A neutral vacancy on the S sublattice in manganese sulfide (R-3m) (calculated in a cell of 28 atoms) was studied in PBEsol, where its total spin moment m_s of the cell equals 0.000 Bohr magnetons and its largest atomic spin magnetic moment equals 3.940 Bohr magnetons.
Within r2SCAN, TaFePbSnO6 (F-43m) (remark: not the ground state) is found to have a net magnetic moment μ of 0.50 μB/atom.
Within PBE, the (0 1 0) facet of NbHfC2 (Pmmn) (film thickness 6.9 Å) is found to have a DOS within ~0.2 eV of E_F of 0.311 states/eV per atom.
ZrHfSe2Te2 (P2/m) was studied in rVV10, where its DOS within ~0.2 eV of E_F equals 0.164 states/eV per atom.